Simulation summary

1. bare Rh(111), surface Rh atom (bonded to 9 Rh, and to Mo of the adsorbate; 0.1 Å above the adsorbate-free surface's top heavy atom) beside intact adsorbed MoF6, coverage 1.01 per nm²: r2SCAN+rVV10 shortest Rh–Rh bond length 2.65 Å, maximum Rh–Rh bond length 2.74 Å, r(Rh_surf–Mo_ads) 2.28 Å